Simulation summary

- ThSi2-type BaGe2 (I41/amd), (110) surface, 6.7 Å film: PBE N(E) within ~0.2 eV of EF 0.291 states/eV per atom
- Ti, (0001) slab, around 9 angstroms thick, outermost titanium swapped out for niobium: PBE N(E) within ~0.2 eV of EF 1.766 states/eV per atom